Calculated properties

According to r2SCAN+rVV10 shifted to the HSE06 gap, C4H12N4O7Zn in P-1 has an absorption threshold for vertical transitions at α = 1 μm⁻¹ of 5.41 eV, a computed absorption onset energy minus bandgap of 0.20 eV, an absorption threshold for vertical transitions at α = 10 μm⁻¹ of 6.49 eV, a direct optical absorption coefficient α at λ = 589 nm of 0.00 per μm and an ideal solar conversion efficiency of a 0.5 micron thick PV cell without phonon-assisted absorption of 0.0 %.
At the r2SCAN shifted to the HSE06 gap level, GaSnAsO6 in P-31c, trigonal shows an absorption threshold for vertical transitions at α = 1 μm⁻¹ of 3.26 eV, a computed absorption onset energy minus bandgap of 0.14 eV, an absorption threshold for vertical transitions at α = 10 μm⁻¹ of 5.60 eV, a direct optical absorption coefficient α at λ = 589 nm of 0.00 per μm and an ideal solar conversion efficiency of a 0.5 micron thick PV cell without phonon-assisted absorption of 2.2 %.
At the r2SCAN+rVV10 shifted to the HSE06 gap level, Na3PrCl6 in R3 (remark: 4f levels left out) shows an absorption threshold for vertical transitions at α = 1 μm⁻¹ of 6.48 eV, a computed absorption onset energy minus bandgap of 0.07 eV, an absorption threshold for vertical transitions at α = 10 μm⁻¹ of 6.59 eV, a direct optical absorption coefficient α at λ = 589 nm of 0.00 per μm and an ideal solar conversion efficiency of a 0.5 micron thick PV cell without phonon-assisted absorption of 0.0 %.
According to r2SCAN+rVV10 shifted to the HSE06 gap, C6H4N2O4 in P21/c, monoclinic has an absorption threshold for vertical transitions at α = 1 μm⁻¹ of 3.51 eV, a computed absorption onset energy minus bandgap of 0.02 eV, an absorption threshold for vertical transitions at α = 10 μm⁻¹ of 3.74 eV, a direct optical absorption coefficient α at λ = 589 nm of 0.00 per μm and an ideal solar conversion efficiency of a 0.5 micron thick PV cell without phonon-assisted absorption of 1.2 %.